Simulation summary

## Ti2RuNiAl2 (space group P-6m2)
PET-OMat-S (machine-learned potential) results
K0: 145 GPa

## W3MoSO7 (space group Pm)
PET-OMAD-S+D3(BJ) (machine-learned potential) results
K0: 103 GPa

## HfVAl2 (space group I4/mmm)
PET-MAD-S 1.6 (machine-learned potential) results
K0: 127 GPa

## Zn2ZrO4 (space group Imma)
SevenNet-0 (machine-learned potential) results
K0: 138 GPa

## Zn6SeSTe4 (space group I222)
PET-OMAD-S (machine-learned potential) results
K0: 60 GPa

## CsKSe (space group F-43m)
GGA-PBEsol results
K0: 15 GPa

## Ni2GeSb (space group P-6m2)
GGA-PBEsol results
K0: 143 GPa

## Ta3Ge4Si2 (space group C222)
GGA-PBEsol results
K0: 176 GPa

## Be2SeTe (space group I-42d)
GGA-PBEsol results
K0: 69 GPa

## CaMgAl (space group P-62m)
PET-OMat-S (machine-learned potential) results
K0: 36 GPa

## ZrIr2Zn (space group P4/mmm)
HSE06 results
K0: 221 GPa

## CdZn3Te3S (space group Amm2)
PET-MAD-S 1.6 (machine-learned potential) results
K0: 49 GPa

## HfRuCuSi2 (space group I-4m2)
MACE-MPA-0 (machine-learned potential) results
K0: 185 GPa

## Rb2Mg2AsSb (space group P4mm)
PET-MAD-S 1.6 (machine-learned potential) results
K0: 24 GPa

## Fe3NiCo2 (space group Cmmm)
GGA-PBEsol results
K0: 216 GPa

## TiTaNi (space group Fmmm)
SevenNet-l3i5 (machine-learned potential) results
K0: 181 GPa

## Gd3GaO6 (space group Cm)
SevenNet-0 (machine-learned potential) results
K0: 64 GPa

## BaRhIrSn2 (space group I-4m2)
SG4 results
K0: 80 GPa

## Ba2ZnPb (space group Fm-3m)
HSE06 results
K0: 24 GPa

## ReIn (space group P6/mmm)
HISS results
K0: 181 GPa

## GaAl3N3P (space group Amm2)
vdW-DF3-opt2 results
K0: 145 GPa

## Cu2CdSiSe2Te2 (space group Fmm2)
LDA results
K0: 68 GPa

## MgAl2Te4 (space group I-4)
PET-OMat-S (machine-learned potential) results
K0: 26 GPa

## Mg4Cu3AgAl4 (space group P2/m)
SevenNet-0 (machine-learned potential) results
K0: 76 GPa